## H10Ra4Sr (space group R-3m)
r²SCAN results
electrons per atom (filled shells, H 1s): 1.7
band centre from the valence band top (filled shells, H 1s): -1.60 eV

## Bi2ClS4Y (space group C2/m)
r2SCAN shifted to the HSE06 gap + SOC results
computed onset above band gap: 0.41 eV
onset of direct absorption at 10 per μm: 2.72 eV
direct absorption at 589 nm: 0.00 per μm
efficiency of an ideal solar cell 0.5 μm thick by direct absorption: 12.4 %

## GeSbZr4 (space group P4/mcc)
r²SCAN results
quadrupole coupling size (Ge): 62.3 MHz
highest NQR line (Ge): 10.4 MHz
field gradient Vzz (Sb): 25.8 ×10²¹ V/m²
field gradient's asymmetry (Sb): 0.00
quadrupole coupling size (Sb): 339 MHz
highest NQR line (Sb): 102 MHz

## Cu2GaY3 (space group P-3m1)
r²SCAN results
reflectance (450 nm): 43 %
reflectance (550 nm): 44 %
reflectance (633 nm): 46 %
reflectance (650 nm): 47 %

## AlPt (space group C2/m)
r²SCAN results
formation energy: -1.0 eV/atom
expt.: AlPt (P213): formation enthalpy -47.95 kcal/mol (298 K)

## Ag2PSe4 (space group Cmcm)
r²SCAN results
electrons per atom (filled shells, Ag 4d): 9.8
band centre from the Fermi level (filled shells, Ag 4d): -3.62 eV
electrons per atom (filled shells, P 3p): 3.0
electrons per atom (filled shells, Se 4p): 4.5
band centre from the Fermi level (filled shells, Se 4p): -2.62 eV

## VPd11 (space group Cmmm)
r²SCAN results
log moment slope with log volume: 17.1
hydrostatic bulk modulus: 181 GPa

## Ag2F2HgS (space group Cmcm)
r²SCAN results
electrons per atom (filled shells, F 2p): 5.7
band centre from the valence band top (filled shells, F 2p): -3.47 eV